DFT results

[PBEsol] ilmenite NiTiO3: largest spin moment on one atom = 1.486 μB; vs lab value: ordered moment 2.3 μB (for Ni, neutron diffraction)
[TASK] MgVO3 (#63), (100) biaxial strain, ε_∥ = +2.4%, ε_⊥ = 0: largest spin moment on one atom = 1.140 μB
[PBEsol] CaCoF5 (#12), -1% equibiaxial strain in (001): largest spin moment on one atom = 3.035 μB, energy relative to the unstrained cell = 2.628 meV/atom, mean in-plane stress, positive in tension = -2.303 GPa
[PBEsol+SOC] Rb2KCrI6 (#164): largest spin moment on one atom = 3.042 μB, largest orbital moment on one atom, in size = 0.080 μB
[r²SCAN] Rh2O3(II)-type Fe2O3 (Pbcn), -2.25% biaxial strain in the (100) plane, other dimensions held: largest spin moment on one atom = 4.178 μB, energy relative to the unstrained cell = 16.96 meV/atom, mean in-plane stress, positive in tension = -12.31 GPa; vs lab value: unstrained Fe2O3 (hematite, R-3c): ordered moment 4.9 μB (for Fe, bulk)
[r²SCAN] CdFeC2O6 (#148), AFM, alternating (10-10) planes: largest spin moment on one atom = 3.551 μB
[HSE06] Ca2CoO3 (#12) (remark: not the ground state): largest spin moment on one atom = 2.690 μB
[mBJ] C10H14FeN4O12 (#2), 2 GPa: largest spin moment on one atom = 3.741 μB